Computed values

We ran r²SCAN on the orthorhombic PtSi(110) surface (9.1 Å thick) and found that its specific surface energy is 1.53 J/m^2.
When the (10-10) surface of KYTe2 (space group R-3m) (10.2 Å film) is calculated with r²SCAN, the specific surface energy is 0.93 J/m^2.
We ran LDA on the orthorhombic ordered Bi2S1.5Se1.5(110) surface (space group Pmc21, No. 26) (7.8 Å thick) (remark: doubtful: it includes the strain energy of another functional's geometry) and found that its specific surface energy is 0.48 J/m^2.
When the tetragonal Hf2 Ru1 Si2(100) surface (space group P4/mbm, No. 127) (18.8 Å thick) is calculated with HSE06 (remark: doubtful: it includes the strain energy of another functional's geometry), the specific surface energy is 2.55 J/m^2.
We ran PBEsol on the monoclinic In3 La3 Rh2(010) surface (space group C2/m, No. 12) (9.6 Å thick) and found that its specific surface energy is 1.20 J/m^2.
We ran optPBE-vdW on the triclinic Ag5 In2 Sn2(001) surface (space group P-1, No. 2) (11.2 Å thick) (remark: doubtful: it includes the strain energy of another functional's geometry) and found that its specific surface energy is 0.68 J/m^2.
When the (11-20) surface of NiAs-type CoSb (space group P63/mmc) (7.6 Å film) is calculated with SevenNet-0 (machine-learned potential), the specific surface energy is 1.19 J/m^2.
We ran MACE-MPA-0 (machine-learned potential) on the rhombohedral Mg1 Pd4 Sn2 Sr1(11-20) surface (space group R-3m, No. 166) (9.0 Å thick) and found that its specific surface energy is 0.80 J/m^2.
When the orthorhombic ordered In0.5Al0.5As0.5Sb0.5(110) surface (space group Pmn21, No. 31) (11.2 Å thick) is calculated with LDA (remark: doubtful: it includes the strain energy of another functional's geometry), the specific surface energy is 0.60 J/m^2.
We ran PET-MAD-S 1.6 (machine-learned potential) on the orthorhombic Ba1 P2 Sr1 Zn1(100) surface (space group Cmc21, No. 36) (6.4 Å thick) and found that its specific surface energy is 0.83 J/m^2.
When the tetragonal Al1 Na1 Se2(100) surface (space group I4/mcm, No. 140) (3.8 Å thick) is calculated with PBEsol, the specific surface energy is 0.19 J/m^2.
We ran HSE06 on the tetragonal Ga1 In1 Sr1 Zn2(100) surface (space group I4mm, No. 107) (4.4 Å thick) (remark: doubtful: it includes the strain energy of another functional's geometry) and found that its specific surface energy is 0.81 J/m^2.
We ran MACE-MPA-0 (machine-learned potential) on the (100) surface of Zr2PtGa2 (space group P4/mbm) (13.0 Å film) and found that its specific surface energy is 1.64 J/m^2.
When the (100) surface of MoRh4Pt4 (space group I4/mmm) (8.2 Å film) is calculated with SOGGA (remark: doubtful: it includes the strain energy of another functional's geometry), the specific surface energy is 2.93 J/m^2.
When the monoclinic Pt1 Te5(100) surface (space group P2/m, No. 10) (15.3 Å thick) is calculated with rVV10 (remark: doubtful: it includes the strain energy of another functional's geometry), the specific surface energy is 0.42 J/m^2.
When the hexagonal Cu3 Ga2 Sc1(10-10) surface (space group P63/mmc, No. 194) (7.2 Å thick) is calculated with LDA (remark: doubtful: it includes the strain energy of another functional's geometry), the specific surface energy is 1.71 J/m^2.
We ran SevenNet-0 (machine-learned potential) on the trigonal C1 Hf2 N4(10-11) surface (space group P-3m1, No. 164) (8.5 Å thick) and found that its specific surface energy is 0.82 J/m^2.
We ran r²SCAN on the tetragonal Au3 Cu2(110) surface (space group I4/mmm, No. 139) (4.0 Å thick) and found that its specific surface energy is 1.24 J/m^2. In the lab, Cu0.4Au0.6 (alloy) shows a mean surface energy of 0.91 J/m² (1123 K).
When the (10-10) surface of HfPdSi (space group P-62m) (7.6 Å film) is calculated with rev-vdW-DF2 (remark: doubtful: it includes the strain energy of another functional's geometry), the specific surface energy is 2.21 J/m^2.
We ran SevenNet-l3i5 (machine-learned potential) on the monoclinic F4 O2 Rb2 Te1(110) surface (space group C2/m, No. 12) (15.6 Å thick) and found that its specific surface energy is 0.15 J/m^2.
We ran PET-MAD-S 1.6 (machine-learned potential) on the hexagonal Au2 Ga2 Sn1(0001) surface (space group P63/mmc, No. 194) (6.4 Å thick) and found that its specific surface energy is 0.73 J/m^2.
We ran PET-OMat-S (machine-learned potential) on the tetragonal As1 Sn1(100) surface (space group I4mm, No. 107) (5.9 Å thick) and found that its specific surface energy is 0.49 J/m^2.
We ran PBEsol on the orthorhombic In3 Sr2(100) surface (space group Fdd2, No. 43) (8.5 Å thick) and found that its specific surface energy is 0.68 J/m^2.
When the (100) surface of CeCu2Si2 (space group I4/mmm) (6.0 Å film) is calculated with r²SCAN+D3(BJ)+SOC (remark: doubtful: it includes the strain energy of another functional's geometry), the specific surface energy is 2.06 J/m^2.
When the cubic Br6 Cs2 U1(111) surface (space group Fm-3m, No. 225) (12.7 Å thick) is calculated with rMS-RPBEl (remark: doubtful: it includes the strain energy of another functional's geometry), the specific surface energy is -0.07 J/m^2.
When the orthorhombic H3 Mg1 Ni2(110) surface (space group Cmce, No. 64) (6.0 Å thick) is calculated with PET-OMat-S (machine-learned potential), the specific surface energy is 0.91 J/m^2.
When the rhombohedral Ga1 Ru3 Sc4(10-10) surface (space group R-3m, No. 166) (3.9 Å thick) is calculated with PBEsol, the specific surface energy is 1.84 J/m^2.
When the (100) surface of Sc3SnO (space group P4/mbm) (12.3 Å film) is calculated with r²SCAN, the specific surface energy is 1.30 J/m^2.
We ran PBEsol+SOC on the (0001) surface of CrAl3 (space group P63/mmc) (9.1 Å film) and found that its specific surface energy is 1.16 J/m^2.
We ran MACE-MPA-0 (machine-learned potential) on the (100) surface of CoPt4Ni4 (space group I4/mmm) (11.9 Å film) and found that its specific surface energy is 2.13 J/m^2.
We ran r²SCAN+rVV10 on the orthorhombic Co4 Ni3(100) surface (space group Immm, No. 71) (4.9 Å thick) (remark: doubtful: it includes the strain energy of another functional's geometry) and found that its specific surface energy is 2.86 J/m^2.
When the orthorhombic Au1 Cu5(100) surface (space group Cmmm, No. 65) (3.7 Å thick) is calculated with EAM (force field), the specific surface energy is 1.48 J/m^2.